Calculations on the gas-phase dissociative electron attachment e⁻ + BH2(NHtBu) → BH(NHtBu) + H⁻ with r2SCAN-D4//ωB97X-D3(BJ) (remark: not checked against measurements) yield a thermochemical onset at 0 K of 3.57 eV.